1. monoclinic GaAlS3 in No. 8: DFT-PBEsol calculated energy band gap 1.25 eV
2. trigonal Cu2InScO4 in No. 162, +1.5% [0001] uniaxial strain: DFT-PBE lattice parameter a 5.697 Å, c lattice constant 11.76 Å, density ρ 5.289 g cm⁻³, nearest-neighbor distance averaged over all atoms 1.943 Å, shortest O nearest-neighbour distance 1.861 Å, d_max from O to its first coordination shell 1.867 Å